First-principles data

When calcium nickel oxide (CaNi₄O₆) (Cmcm) is calculated with r2SCAN, the net moment is 0.00 μB/atom.
We ran r2SCAN+U on thallium molybdenum fluoride (Tl₂MoF₆) (P-3m1) (remark: the magnetic order is undecided) and found that its net moment is 0.22 μB/atom.
We ran r2SCAN+rVV10 on Mg₂(BO₃)F (Pnma) and found that its net moment is 0.00 μB/atom.
We ran r2SCAN+rVV10 on thallium tin sulfide (Tl₂Sn₂S₅) (C2/c) and found that its net moment is 0.00 μB/atom.
We ran r2SCAN on Sc3SiN2 (P63/mmc) and found that its net moment is 0.00 μB/atom.
When Heusler Ni₂TaAl is calculated with r2SCAN, the net moment is 0.00 μB/atom.
We ran r2SCAN+U on Ni2GeO4 (Fd-3m) and found that its net moment is 0.00 μB/atom.
When intermetallic HfMnFe₄ (F-43m) is calculated with r2SCAN, the net moment is 1.92 μB/atom.
When lithium magnesium iodide (Li₆MgI₈) (Fm-3m) is calculated with r2SCAN, the net moment is 0.00 μB/atom.
We ran r2SCAN on CrB-type calcium monosilicide (Cmcm) and found that its net moment is 0.00 μB/atom.
We ran r2SCAN+U on double perovskite Sr₂CrNbO₆ and found that its net moment is 0.00 μB/atom.
We ran r2SCAN on Mn6Fe7 (R-3m) and found that its net moment is 0.00 μB/atom.
When FeCo2 (P4/mmm) is calculated with r2SCAN, the net moment is 2.21 μB/atom.
We ran r2SCANh on scandium indium sulfide (ScIn₃S₆) (R3) and found that its net moment is 0.00 μB/atom.
We ran HSEsol on Zn3TeSe2 (Cc) and found that its net moment is 0.00 μB/atom.
We ran r2SCAN on ScNi4As2 (P42/mnm) and found that its net moment is 0.00 μB/atom.
When silicon monotelluride (Cmcm) is calculated with r2SCAN+rVV10, the net moment is 0.00 μB/atom.
When calcium niobium oxide (Ca₂NbO₄) (Pbam) is calculated with r2SCAN, the net moment is 0.00 μB/atom.
We ran r2SCAN on Sc₃CS₂ (Immm) and found that its net moment is 0.00 μB/atom.
When mercury indium selenide (Hg₃In₂Se₆) (R3) is calculated with r2SCAN+rVV10, the net moment is 0.00 μB/atom.
When rubidium silver antimonide (Rb₃Ag₃Sb₂) (R-3m) is calculated with r2SCAN+rVV10, the net moment is 0.00 μB/atom.
We ran HSE06 on Ba3Hf2O7 (I4/mmm) and found that its net moment is 0.00 μB/atom.
When Cu₂AlBSe₄ (I-4) is calculated with r2SCAN, the net moment is 0.00 μB/atom.
When Ca4N2S (Pnma) is calculated with r2SCAN+rVV10, the net moment is 0.00 μB/atom.